Formula, Symmetry, Functional, Remark, Mixing energy relative to BeO and BeS in the P42/mnm structure [meV per atom]
Be4OS3, Amm2, DFT (PBEsol), doubtful: the cell and its end members may not have kept one structure, 178.9